DFT results

compound, space group, case, theory, remark, result
3R-Ta2CS2, R-3m, -, PBE+D3(BJ), -, density of states within about 0.2 eV of the Fermi level 0.264 states/eV per atom
NaBaGa3P4, P-43m, -, DFT-LDA, doubtful, density of states within about 0.4 eV of the Fermi level 0.198 states/eV per atom
YScP2O8, I-4m2, -, SevenNet-0 (machine-learned potential), -, shear modulus (Hill average) 60.49 GPa; Young's modulus (Hill average) 158.4 GPa; highest zone-centre vibration of the computed cell 1054 cm⁻¹; Poisson's ratio (Hill average) 0.309; longitudinal speed of sound in a polycrystal 7.525 km/s; transverse speed of sound in a polycrystal 3.957 km/s
indium, -, "thin film exposing the (10-11) face, t ≈ 12 Å, outermost In atoms replaced with Sn", GGA-PBE, -, density of states within about 0.2 eV of the Fermi level 0.465 states/eV per atom